W [Im-3m], ordered substitutional alloy with Ir occupying 1/16 of the W sites, neutral W15Ir supercell, space group Pm-3m, uniaxial tension along [100], transverse stresses relaxed
functional: DFT (r2SCAN)
volume change (at 1% tensile strain): 0.4 %
volume change (at 2.5% tensile strain): 1.0 %
volume change (at 5% tensile strain): 2.0 %
volume change (at 7.5% tensile strain): 2.8 %
volume change (at 10% tensile strain): 3.4 %
volume change (at 12.5% tensile strain): 3.9 %

AlCTi2 [P6_3/mmc], MAX phase, (0001)[2-1-10] shear, other stresses relaxed
functional: DFT (r2SCAN)
volume change (at 15.8% shear strain): 1.7 %
volume change (at 17.5% shear strain): 1.9 %